Calculated properties

Cp2WH2/H$_2$O thermal ALD of W on W(110), doses: 10 Pa for 2 s then 100 Pa for 10 s, with 5 s purges; a mean-field microkinetic model on r2SCAN+rVV10//rev-vdW-DF2 (worse than guessing on published processes) (remark: this model missed its lab check; the precursor already loosens a ligand as it lands; the model has no sink for the precursor's carbon, so any that stays limits growth; saturation is unsure, as dense layers rebuild the surface; no growth of W, with solid C favoured; that may be false, as this functional puts deposition too far uphill); net growth per cycle (GPC) of W at 100 °C 0.00 atoms/nm²; net growth per cycle (GPC) of W at 200 °C 0.00 atoms/nm²; net growth per cycle (GPC) of W at 300 °C 0.00 atoms/nm²